| formula | case | method | ground-state Bader charge of Sn [e] | defect-induced change in the Bader charge on tin [e] |
|---|---|---|---|---|
| α-SnO | indium-on-tin substitution next to an oxygen vacancy, charge +1, atom: Sn with 3 O at 2.14 to 2.17 Å, 2.3 Å from the defect | r²SCAN | 1.25 | -0.07 |